Computed values

formula	system	functional	remark	⟨M–O⟩ bond length of 4-coordinated surface O atoms [Å]	average Bader charge of 4-fold coordinated surface O [e]
a free-standing (101) film of 5 cation layers cut from tetragonal (P42/nmc) HfO2	indexed on a 3.6 × 3.6 × 5.2 Å cell, with 1 × (O replaced by 2 Cl) on each face per 45 Å² cell	r2SCAN+rVV10	not checked against measurements	2.16	-1.31